Simulation summary

* ordered Sn0.5Si0.5O2 (P-421m, No. 113): PBEsol mean electron effective mass 0.28 m_e
* Cl1 Cs1 H1 K1 (P4mm, No. 99): LDA mean electron effective mass 0.79 m_e
* Zn7S6Se (Imm2), -1% biaxial strain in the (001) plane: mBJ mean electron effective mass 0.26 m_e
* Mg7 S4 Se3 (R3m, No. 160): PBEsol mean electron effective mass 0.23 m_e
* ordered Ge0.5Si0.5O2 (P63, No. 173), under 9 GPa: WC mean electron effective mass 0.53 m_e
* Ba1 O9 Sr2 Ti3 (P-3m1, No. 164), +1% (0001) biaxial strain, out-of-plane dimension fixed: r2SCAN (remark: doubtful: the result may have an error that comes from the set-up or the analysis) mean electron effective mass 0.63 m_e
* CdZnSe2 (P3m1): optB88-vdW mean electron effective mass 0.07 m_e
* ordered Ba0.5Sr0.5FCl (Imma, No. 74), under uniaxial strain of +0.5% in the [010] direction: r²SCAN+D4 mean electron effective mass 0.57 m_e
* CPH6F, ultrathin sheet: PBEsol mean electron effective mass 0.88 m_e
* C1 Mn1 O1 Si1 (Cm, No. 8): PBE mean electron effective mass 1.67 m_e
* ordered Sc0.8Al0.1In0.1N (P4/m, No. 83), shear strain of +4.5% between the [110] and [001] directions: PBEsol (remark: doubtful) mean electron effective mass 0.36 m_e
* O6 Pb1 Sc2 Sn1 (Pmm2, No. 25): PBE (remark: doubtful) mean electron effective mass 0.85 m_e
* Al3AsSb2 (P3m1), -1% biaxial strain in the (10-10) plane: PBE+D3 mean electron effective mass 0.11 m_e
* ordered Cd0.5Mg0.5S0.5Se0.5 (P3m1, No. 156), ε_biax = +1% in the (11-20) plane: rSCAN mean electron effective mass 0.19 m_e
* 19H-SiC (P3m1): GFN1-xTB (tight binding) mean electron effective mass 0.62 m_e; vs expt.: SiC (phase not stated): electron mass 0.6 m_e
* In1 S1, ultrathin sheet, uniaxial strain εxx = +2.4%, x ∥ shortest lattice vector: PBE+D3(BJ)+SOC mean electron effective mass 0.24 m_e
* Nb1 O4 Y1 (P-4m2, No. 115): PBEsol (remark: doubtful) mean electron effective mass 0.60 m_e
* ordered Ge0.5Si2.5N4 (Pm, No. 6), -3% (001) biaxial strain, out-of-plane dimension fixed: PBEsol mean electron effective mass 0.78 m_e
* HfZr2O6 (Immm): PBE mean electron effective mass 0.87 m_e
* ordered In0.75Al0.25P0.5As0.5 (Cm, No. 8), ε_biax = +2% in the (001) plane: PBEsol mean electron effective mass 0.04 m_e
* Al3 As1 P2 (Pmm2, No. 25), shear strain of +3.6% between the [001] and [100] directions: r2SCAN mean electron effective mass 0.31 m_e
* Au3 Nb1 Se4 (P-43m, No. 215): PBE mean electron effective mass 0.20 m_e
* O6 Pb2 Sc1 Ta1 (Amm2, No. 38): rev-vdW-DF2 (remark: doubtful) mean electron effective mass 0.80 m_e
* B1 Ga2 P3 (Imm2, No. 44): PBEsol mean electron effective mass 0.33 m_e
* ordered Cd0.5Zn0.5Ga2O4 (F-43m, No. 216): PBE mean electron effective mass 0.22 m_e
* Li16 N8 Nb2 O1 (R-3, No. 148), ε_biax = +1.6% in the (0001) plane: PBE mean electron effective mass 1.02 m_e
* W3MoO12 (I4mm): PBE (remark: doubtful: the gap is so narrow that the bands may be inverted) mean electron effective mass 0.22 m_e
* ordered LiTa0.5Nb0.5O3 (R3, No. 146): PBEsol (remark: doubtful) mean electron effective mass 1.20 m_e
* Bi1 Ge1 Sb1 Te4, ultrathin sheet: GLLB-SC mean electron effective mass 0.11 m_e
* Ge2 Si1 (Imm2, No. 44), under 8 GPa: r2SCAN (remark: doubtful) mean electron effective mass 0.25 m_e
* Y6InGaN8 (C2/m): PBE (remark: doubtful) mean electron effective mass 0.34 m_e
* ordered Sn0.25Ge0.25Si0.5O2 (Imm2, No. 44), under uniaxial strain of +1% in the [010] direction: optB88-vdW mean electron effective mass 0.28 m_e